Simulation summary

Na2ThAs2 (space group P-3m1), neutral As vacancy (V_As), vs. pure elements, 45 atoms/cell by PBEsol → E_form 3.4 eV
Mg2CrMn3S8 (space group R-3m), neutral Mn vacancy, 28-atom cell, from the pure elements by r²SCAN (remark: doubtful: it includes the strain energy of another functional's geometry) → E_form 2.6 eV